Calculated properties

Calculations on an O vacancy near the interface of amorphous SiO2 on amorphous InGaZnO4 (model 2) (3.0 Å into the amorphous SiO2 from interface 2, at a site bonded to 2 Si) with TASK (remark: one site in one model; one charge is only metastable; the same calculation in HSE06 missed its lab check) yield a thermodynamic transition level ε(+2/+1) relative to the valence band maximum of amorphous InGaZnO4 of 2.86 eV.
Calculations on Cu_Ga-H complex near the a-Al2O3/a-InGaZnO4 interface (a-InGaZnO4 side of interface 1, d = 1.9 Å) with TASK (remark: one site in one model; one charge is only metastable; the glass itself may hold the carrier; includes a wider rearrangement of the stack; its depth differs with its charge; the same calculation in HSE06 missed its lab check) yield a thermodynamic transition level ε(+3/0) relative to the valence band maximum of amorphous InGaZnO4 of -0.18 eV and a thermodynamic transition level ε(+2/+1) relative to the valence band maximum of amorphous InGaZnO4 of -0.85 eV.